orthorhombic PbOHBr [No. 62]
functional: DFT-r2SCAN
net spin moment: 0.0 μB/atom